Computed values

amorphous InGaZnO4 of low density (5.53 g/cm³), In atom (bonded to 5 O; 3.46 Å from the defect) at an O vacancy holding one H (charge -1; as H on metal; the missing O was bonded to 1 In and 2 Ga; nearest metals Ga at 1.6 Å, In at 2.1 Å, Ga at 2.5 Å, Zn at 3.4 Å and In at 3.5 Å); HSE06 on r²SCAN geometries (remark: such values missed their lab check, which had only other elements; a learned potential made the glass; metals trap two of the electrons, and in HSE06 such forms are almost never as stable as charge +1; includes a lasting rearrangement of the glass); ¹¹⁵In nuclear quadrupole coupling constant (C_Q) 295 MHz
a-In-Zn-O (cation ratio In:Zn = 5:1), In atom (bonded to 5 O and 1 H; to 5 O without the defect; 2.00 Å from the defect) at an O vacancy holding one H (charge +1; as H on metal; the missing O was bonded to 4 In; nearest metals In at 2.2 Å, In at 2.3 Å, In at 2.5 Å, In at 2.7 Å and Zn at 2.9 Å); r2SCAN (remark: such values missed their lab check, which had only other elements; a learned potential made the glass); ¹¹⁵In nuclear quadrupole coupling constant (C_Q) -61 MHz; ηQ 0.88
amorphous In-Zn oxide (In:Zn = 2:1), In atom (with a share of the trapped electrons; neighbours O at 2.05, 2.18, 2.19 and 2.30 Å; nearest metal In at 2.83 Å; 2.03 Å from the defect) at an O vacancy (charge 0; the missing O was bonded to 3 In; nearest metals In at 1.6 Å, In at 2.0 Å, In at 2.3 Å, In at 3.6 Å and In at 3.6 Å); r2SCAN (remark: such values missed their lab check, which had only other elements; a learned potential made the glass; it may ionize in a larger cell); ¹¹⁵In nuclear quadrupole coupling constant (C_Q) -168 MHz; ηQ 0.81
amorphous In-Ga-Zn-O (In:Ga:Zn = 4:1:1), In atom (bonded to 5 O; 2.62 Å from the defect) at interstitial H (charge +1; as a hydroxyl; nearest metals Zn at 2.4 Å, In at 2.5 Å, In at 2.6 Å, In at 2.7 Å and In at 2.7 Å); LAK on r²SCAN geometries (remark: such values missed their lab check, which had only other elements; a learned potential made the glass; the sign means little, as η is near 1); ¹¹⁵In nuclear quadrupole coupling constant (C_Q) 194 MHz
amorphous In-Ga-Zn-O (In:Ga:Zn = 2:2:1), In atom (bonded to 6 O at 2.10 to 2.41 Å), defect-free, quenched sample 8; r²SCAN with semicore states (remark: such values missed their lab check, which had only other elements; a learned potential made the glass; the sign means little, as η is near 1); ¹¹⁵In nuclear quadrupole coupling constant (C_Q) 154 MHz
amorphous In-Ga-Zn oxide (In:Ga:Zn = 3:1:2), In atom (bonded to 5 O; to 6 O without the defect; 2.42 Å from the defect) at an O vacancy (charge +2; the missing O was bonded to 3 In and 1 Zn; nearest metals Zn at 1.9 Å, In at 2.3 Å, In at 2.4 Å, In at 2.6 Å and In at 3.4 Å); HSE06 on r²SCAN geometries (remark: such values missed their lab check, which had only other elements; a learned potential made the glass; includes a lasting rearrangement of the glass; the sign means little, as η is near 1); ¹¹⁵In nuclear quadrupole coupling constant (C_Q) 210 MHz
amorphous In-Ga-Zn-O (In:Ga:Zn = 2:1:2), In atom (bonded to 6 O at 2.10 to 2.46 Å), defect-free, quenched sample 2; r²SCAN with semicore states (remark: such values missed their lab check, which had only other elements; a learned potential made the glass); ¹¹⁵In nuclear quadrupole coupling constant (C_Q) 290 MHz
amorphous In-Ga-Zn-O (In:Ga:Zn = 10:1:1), In atom (bonded to 5 O; to 6 O without the defect; 2.71 Å from the defect) at an O vacancy (charge +2; the missing O was bonded to 4 In; nearest metals In at 2.1 Å, In at 2.3 Å, In at 2.7 Å, In at 2.9 Å and In at 3.2 Å); LAK on r²SCAN geometries (remark: such values missed their lab check, which had only other elements; a learned potential made the glass); ¹¹⁵In nuclear quadrupole coupling constant (C_Q) -130 MHz
amorphous In-Ga-Zn-O (In:Ga:Zn = 2:1:1), In atom (bonded to 5 O; 3.40 Å from the defect) at interstitial H (charge -1; as H on metal; nearest metals In at 1.7 Å, In at 2.1 Å, Zn at 2.5 Å, In at 3.2 Å and In at 3.4 Å); HSE06 on r²SCAN geometries (remark: such values missed their lab check, which had only other elements; a learned potential made the glass; usually not the lowest form at this charge; includes a lasting rearrangement of the glass); ¹¹⁵In nuclear quadrupole coupling constant (C_Q) 128 MHz
amorphous In-Ga-Zn-O (In:Ga:Zn = 4:2:3), In atom (bonded to 5 O; 3.91 Å from the defect) at an O vacancy (charge +2; the missing O was bonded to 2 In, 1 Ga and 1 Zn; nearest metals Zn at 2.0 Å, In at 2.3 Å, In at 2.4 Å, Ga at 2.5 Å and Ga at 2.7 Å); LAK on r²SCAN geometries (remark: such values missed their lab check, which had only other elements; a learned potential made the glass); ¹¹⁵In nuclear quadrupole coupling constant (C_Q) -193 MHz
amorphous In-Ga-Zn-O (In:Ga:Zn = 1:1:2), In atom (bonded to 5 O and 1 H; to 6 O without the defect; 2.02 Å from the defect) at an O vacancy holding one H (charge -1; as H on metal; the missing O was bonded to 2 In and 2 Zn; nearest metals In at 1.7 Å, Zn at 1.9 Å, Zn at 2.0 Å, Zn at 2.6 Å and Zn at 3.3 Å); r2SCAN (remark: such values missed their lab check, which had only other elements; a learned potential made the glass; it may ionize in a larger cell; metals trap two of the electrons, and in HSE06 such forms are almost never as stable as charge +1; includes a lasting rearrangement of the glass); ¹¹⁵In nuclear quadrupole coupling constant (C_Q) 199 MHz; ηQ 0.79